Calculated properties

| formula | symmetry | method | result |
|---|---|---|---|
| monoclinic Y3Ni7Ge4 | C2/m | r2SCAN meta-GGA | E_form -0.6 eV per atom |
| tetragonal Hf2ZrMo | P4/mmm | r2SCAN meta-GGA | interband contribution to ε2 at 3 eV 14; interband contribution to ε2 at 5 eV 12 |